Simulation summary

bare TiN(100), ordered monolayer of the alkyne C10H18 (R-C≡CH → RCC* + ½ H2, R = octyl), 3.2 molecules per nm², 2 per cell; rev-vdW-DF2 (remark: this kind of calculation missed its lab check); monolayer thickness (top atom of the uncoated surface to top atom of the molecules, excluding H) 8.8 Å
α-cristobalite SiO2(101) with 4.9 single silanols per nm², ordered monolayer of the aminosilane C16H21NSi (O-H* + R-SiMe2(NMe2) → O-SiMe2R* + HNMe2, R = biphenyl-4-yl), 2.45 molecules per nm², 2 per cell; rev-vdW-DF2 (remark: this kind of calculation missed its lab check); monolayer thickness (top atom of the uncoated surface to top atom of the molecules, excluding H) 7.1 Å
α-Al2O3 (surface orientation (0001), no adsorbates), ordered monolayer of the carboxylic acid C5H10O2 (R-COOH → RCOO* + H*, R = butyl, H* on a surface anion), 5.11 molecules per nm², 1 per cell; rev-vdW-DF2 (remark: this kind of calculation missed its lab check); monolayer thickness (top atom of the uncoated surface to top atom of the molecules, excluding H) 7.4 Å
bare Co(0001) surface, ordered monolayer of the phosphonic acid C12H27O3P (R-PO(OH)2 → RPO3H* + ½ H2, R = dodecyl), 3.81 molecules per nm², 1 per cell; rev-vdW-DF2 (remark: this kind of calculation missed its lab check); monolayer thickness (top atom of the uncoated surface to top atom of the molecules, excluding H) 12.7 Å
bare Au(111) surface, ordered monolayer of the phosphonic acid C8H19O3P (R-PO(OH)2 → RPO3H* + ½ H2, R = octyl), 3.92 molecules per nm², 2 per cell; rev-vdW-DF2 (remark: this kind of calculation missed its lab check; without the herringbone reconstruction); monolayer thickness (top atom of the uncoated surface to top atom of the molecules, excluding H) 10.4 Å
bare Ta(110) surface, ordered monolayer of the thiol C12H26S (R-SH → RS* + ½ H2, R = dodecyl), 3.72 molecules per nm², 2 per cell; rev-vdW-DF2 (remark: this kind of calculation missed its lab check); monolayer thickness (top atom of the uncoated surface to top atom of the molecules, excluding H) 12.5 Å
bare Mo(110) surface, ordered monolayer of the phosphonic acid C6H7O3P (R-PO(OH)2 → RPO3* + H2, R = phenyl), 4.77 molecules per nm², 2 per cell; rev-vdW-DF2 (remark: this kind of calculation missed its lab check); monolayer thickness (top atom of the uncoated surface to top atom of the molecules, excluding H) 7.0 Å
clean monoclinic HfO2(001), ordered monolayer of the carboxylic acid C9H18O2 (R-COOH → RCOO* + H*, R = octyl, H* on a surface anion), 3.79 molecules per nm², 1 per cell; rev-vdW-DF2 (remark: this kind of calculation missed its lab check; includes a rearrangement of the surface); monolayer thickness (top atom of the uncoated surface to top atom of the molecules, excluding H) 8.4 Å
clean anatase TiO2(101) surface, ordered monolayer of the carboxylic acid C9H18O2 (R-COOH → RCOO* + H*, R = octyl, H* on a surface anion), 2.58 molecules per nm², 1 per cell; rev-vdW-DF2 (remark: this kind of calculation missed its lab check); monolayer thickness (top atom of the uncoated surface to top atom of the molecules, excluding H) 6.3 Å
bare Cu(100) surface, ordered monolayer of the carboxylic acid C5H10O2 (R-COOH → RCOO* + ½ H2, R = butyl), 4.51 molecules per nm², 2 per cell; rev-vdW-DF2 (remark: this kind of calculation missed its lab check); monolayer thickness (top atom of the uncoated surface to top atom of the molecules, excluding H) 6.3 Å
bare Ru(0001), ordered monolayer of the alcohol C4H10O (R-OH → RO* + ½ H2, R = butyl), 5.29 molecules per nm², 1 per cell; rev-vdW-DF2 (remark: this kind of calculation missed its lab check); monolayer thickness (top atom of the uncoated surface to top atom of the molecules, excluding H) 6.1 Å
bare Ag(111) surface, ordered monolayer of the phosphonic acid C12H27O3P (R-PO(OH)2 → RPO3H* + ½ H2, R = dodecyl), 4.63 molecules per nm², 1 per cell; rev-vdW-DF2 (remark: this kind of calculation missed its lab check); monolayer thickness (top atom of the uncoated surface to top atom of the molecules, excluding H) 15.4 Å
bare W(110) surface, ordered monolayer of the sulfonic acid C4H10O3S (R-SO3H → RSO3* + ½ H2, R = butyl), 4.72 molecules per nm², 1 per cell; rev-vdW-DF2 (remark: this kind of calculation missed its lab check); monolayer thickness (top atom of the uncoated surface to top atom of the molecules, excluding H) 7.1 Å
clean monoclinic ZrO2(-111), ordered monolayer of the alcohol C12H26O (R-OH → RO* + H*, R = dodecyl, H* on a surface anion), 2.25 molecules per nm², 1 per cell; rev-vdW-DF2 (remark: this kind of calculation missed its lab check); monolayer thickness (top atom of the uncoated surface to top atom of the molecules, excluding H) 7.2 Å
clean monoclinic WO3(001), ordered monolayer of the phosphonic acid C6H7O3P (R-PO(OH)2 → RPO3H* + H*, R = phenyl, H* on a surface anion), 1.84 molecules per nm², 1 per cell; rev-vdW-DF2 (remark: this kind of calculation missed its lab check; protons moved, so the layer isn't quite the equation's product); monolayer thickness (top atom of the uncoated surface to top atom of the molecules, excluding H) 3.4 Å
bare Cu2O(111) surface, ordered monolayer of the thiol C7H8S (R-SH → RS* + H*, R = benzyl, H* on a surface anion), 4.84 molecules per nm², 3 per cell; rev-vdW-DF2 (remark: this kind of calculation missed its lab check; a non-stoichiometric surface may be more stable; the molecules pull a cation off the surface, and may etch it); monolayer thickness (top atom of the uncoated surface to top atom of the molecules, excluding H) 6.8 Å